## InGa2P2Sb (Cm), neutral indium-on-gallium antisite (next to 2 P and 2 Sb), relative to the pure elements, supercell of 36 atoms
PBEsol results
defect formation enthalpy ΔH_f: 0.5 eV

## Ga6P5Sb (P3m1), neutral vacancy on the gallium sublattice (site 5 of 6), relative to the pure elements, supercell of 48 atoms
WC results
remark: doubtful: it includes the strain energy of another functional's geometry
defect formation enthalpy ΔH_f: 3.2 eV

## La6Ge3I5 (P-1), neutral vacancy on the iodine sublattice (site 1 of 3), relative to the pure elements, supercell of 28 atoms
MACE-MPA-0 (machine-learned potential) results
defect formation enthalpy ΔH_f: 3.2 eV

## Zr2PdNi3In2 intermetallic (P-4m2), neutral zirconium-on-indium antisite, relative to the pure elements, supercell of 32 atoms
PBEsol results
defect formation enthalpy ΔH_f: 0.4 eV

## YTl2GaI6 (R3), neutral H interstitial, 30-atom cell, from the pure elements
PBEsol results
defect formation enthalpy ΔH_f: 1.0 eV

## Zn3Se2Te (P3m1), neutral interstitial oxygen atom, relative to the pure elements, supercell of 48 atoms
r2SCAN results
defect formation enthalpy ΔH_f: -0.3 eV

## MgZnGa2Al2O8 (Imm2), neutral vacancy on the oxygen sublattice (next to 1 Al, 2 Ga and 1 Mg), relative to the pure elements, supercell of 28 atoms
MACE-MPA-0 (machine-learned potential) results
defect formation enthalpy ΔH_f: 6.2 eV

## Ca2Ir4Ga3Al intermetallic (P-4m2), neutral vacancy on the calcium sublattice, relative to the pure elements, supercell of 30 atoms
HSE06 results
remark: doubtful: it includes the strain energy of another functional's geometry
defect formation enthalpy ΔH_f: 4.2 eV

## NbPt6In intermetallic (P4/mmm), neutral interstitial carbon atom, relative to the pure elements, supercell of 32 atoms
HSE06 results
remark: doubtful: it includes the strain energy of another functional's geometry
defect formation enthalpy ΔH_f: 4.3 eV

## C3Se2Cl4 (P2_1/m), neutral vacancy on the chlorine sublattice (site 3 of 3), relative to the pure elements, supercell of 36 atoms
LDA results
remark: doubtful: it includes the strain energy of another functional's geometry
defect formation enthalpy ΔH_f: 3.2 eV

## TiTaWRu intermetallic (P4mm), neutral vacancy on the tantalum sublattice, relative to the pure elements, supercell of 32 atoms
PBEsol results
defect formation enthalpy ΔH_f: 4.5 eV

## lead manganese iodide (PbMn2I6) (C2/m), neutral vacancy on the iodine sublattice (next to 1 Mn and 2 Pb), relative to the pure elements, supercell of 36 atoms
r2SCAN+D3(BJ) results
defect formation enthalpy ΔH_f: 2.7 eV

## MgTi2Pd4Zn (R-3m), neutral Pd vacancy (8-fold site), 32-atom cell, from the pure elements
r2SCAN results
defect formation enthalpy ΔH_f: 1.8 eV

## PtNi5Al6 (Pmmm), neutral Pt-on-Al antisite (next to 6 Al, 6 Ni and 2 Pt), 24-atom cell, from the pure elements
SevenNet-l3i5 (machine-learned potential) results
defect formation enthalpy ΔH_f: 0.5 eV

## lithium magnesium zirconium selenide (Li2MgZrSe4) (P2/m), neutral vacancy on the zirconium sublattice, relative to the pure elements, supercell of 32 atoms
r2SCAN results
defect formation enthalpy ΔH_f: 8.4 eV

## LaOH (R-3m), neutral H vacancy, 24-atom cell, from the pure elements
PBEsol+D3 results
remark: doubtful: it includes the strain energy of another functional's geometry
defect formation enthalpy ΔH_f: 1.5 eV

## MgCd2Se2Te (P3m1), neutral selenium-on-tellurium antisite, relative to the pure elements, supercell of 24 atoms
PBEsol+D3(BJ) results
remark: doubtful: it includes the strain energy of another functional's geometry
defect formation enthalpy ΔH_f: -0.4 eV

## palladium indium antimonide (Pd6InSb) (P-6m2), neutral vacancy on the palladium sublattice (site 1 of 2), relative to the pure elements, supercell of 24 atoms
r2SCAN results
defect formation enthalpy ΔH_f: 0.9 eV

## calcium hafnium zirconium antimonide (Ca2HfZrSb4) (P2/m), neutral hafnium-on-calcium antisite (site 1 of 2), relative to the pure elements, supercell of 32 atoms
HSE06 results
remark: doubtful: it includes the strain energy of another functional's geometry
defect formation enthalpy ΔH_f: 1.7 eV

## zirconium niobium carbide (Zr5NbC6) (C2/m), neutral vacancy on the carbon sublattice (site 2 of 2), relative to the pure elements, supercell of 36 atoms
r2SCAN results
defect formation enthalpy ΔH_f: 1.3 eV

## Pb4S3Se (P2/m), neutral vacancy on the sulfur sublattice (site 1 of 3), relative to the pure elements, supercell of 32 atoms
r2SCAN+rVV10 results
defect formation enthalpy ΔH_f: 2.6 eV

## barium platinum oxide (Ba4PtO6) (R-3c), neutral interstitial barium, relative to the pure elements, supercell of 44 atoms
PBEsol results
defect formation enthalpy ΔH_f: 2.9 eV

## cesium palladium fluoride (CsPd2F5) (C2/m), neutral interstitial fluorine, relative to the pure elements, supercell of 32 atoms
WC results
remark: doubtful: it includes the strain energy of another functional's geometry
defect formation enthalpy ΔH_f: -1.3 eV

## Ga3BN2As2 (Cm), neutral As vacancy (next to 2 B and 2 Ga), 32-atom cell, from the pure elements
HSE06 results
remark: doubtful: it includes the strain energy of another functional's geometry
defect formation enthalpy ΔH_f: 2.7 eV

## sodium silver bismuth bromide (NaAg2BiBr6) (R3), neutral interstitial oxygen atom, relative to the pure elements, supercell of 30 atoms
r2SCAN results
defect formation enthalpy ΔH_f: 0.6 eV

## Y2CoZn (Fm-3m), neutral Y vacancy, 32-atom cell, from the pure elements
PBEsol results
remark: doubtful: the cells may be in different spin or electronic states, so their differences needn't come from the stated change
defect formation enthalpy ΔH_f: 2.8 eV

## In4PAs3 (Pm), neutral phosphorus-on-arsenic antisite (site 3 of 3), relative to the pure elements, supercell of 32 atoms
r2SCAN results
defect formation enthalpy ΔH_f: 0.0 eV

## Nb2WMo intermetallic (F-43m), neutral niobium-on-molybdenum antisite, relative to the pure elements, supercell of 32 atoms
HSE06 results
remark: doubtful: it includes the strain energy of another functional's geometry
defect formation enthalpy ΔH_f: 0.1 eV

## InAl2As3 (P3m1), neutral Al vacancy (site 4 of 4), 36-atom cell, from the pure elements
PBEsol results
remark: doubtful
defect formation enthalpy ΔH_f: 2.9 eV

## yttrium aluminum germanide (Y3Al4Ge2) (P31m), neutral aluminum-on-germanium antisite, relative to the pure elements, supercell of 27 atoms
r2SCAN results
defect formation enthalpy ΔH_f: 0.8 eV

## NaTl3Br4 (Cmmm), neutral Na vacancy, 32-atom cell, from the pure elements
r2SCAN results
defect formation enthalpy ΔH_f: 3.5 eV

## Ca2RhNiGe2 (P-4m2), neutral Ca vacancy, 24-atom cell, from the pure elements
MACE-MPA-0 (machine-learned potential) results
defect formation enthalpy ΔH_f: 2.1 eV